Computed values

We ran optPBE-vdW on Al2GeTe (I-42d) and found that its Debye temperature Θ_D from the average sound velocity is 299.7 K.